Simulation summary

HSEsol predicts that AlB<sub>2</sub>N<sub>2</sub>P (P3m1, no. 156) has a theoretical electronic band gap of 1.4 eV.

PBEsol predicts that AlGaInSb<sub>3</sub> (Imm2, no. 44) (+1% (100) biaxial strain) (remark: doubtful: the gap is so narrow that the bands may be crossed or inverted) has a theoretical electronic band gap of 0.1 eV.

Experiment gives BiNbO4 (phase not stated) a band gap of 2.6 eV. GW (G₀W₀@PBE) gives BiNbO4 (Cmmm) a theoretical electronic band gap of 2.1 eV.

HSE06@PBE gives Sn<sub>2</sub>ZrBa<sub>3</sub>O<sub>9</sub> (Pmmm, no. 47) (lattice parameters set to Pb<sub>3</sub>ZrSn<sub>2</sub>O<sub>9</sub> values) a theoretical electronic band gap of 3.5 eV.

rVV10 predicts that SnGeBi<sub>2</sub>Te<sub>5</sub> (R3m, no. 160) (remark: doubtful: the gap is so narrow that the bands may be crossed or inverted) has a theoretical electronic band gap of 0.1 eV.

HSE06@PBE gives Mo2SSe3 (P-6m2) (-1.5% biaxial strain in the (0001) plane, other dimensions held) a theoretical electronic band gap of 0.8 eV.

HSE06+D3(BJ)-ATM gives ZnCdSeTe (R3m, no. 160) (-3.6% equibiaxial strain in (10-10), other strain components zero) a theoretical electronic band gap of 1.7 eV.

PBE gives Cd₂SeSO₈ (Amm2) ((001) in-plane biaxial strain of -0.8%) a theoretical electronic band gap of 2.1 eV.